{"formula": "one N2 molecule on free-standing monolayer h-BN with a divacancy", "case": "physisorbed", "xc": "r²SCAN+rVV10", "remark": "the molecule can also react with the sheet", "COM distance from the sheet midplane [Å]": 3.09, "lateral distance of the center of mass from the defect center [Å]": 0.40, "molecular tilt angle relative to the sheet normal [deg]": 84, "QTAIM charge of the molecule [e]": -0.01, "nearest guest–sheet N–N distance [Å]": 3.28, "shortest contact distance d_min from N in the molecule to B in the sheet [Å]": 3.48}